compound  symmetry  case  method  net spin moment of the cell [μB]  largest spin moment on one atom [μB]
Ca₂BiSbO₆  R3, no. 146  Pb_Bi center, on 1 of 4 sublattice sites  AM05  0.977  0.205
Li₂TeCl₆  P3̄1m, no. 162  V_Cl⁰ center, 27-atom supercell  MGGAC  1.002  0.398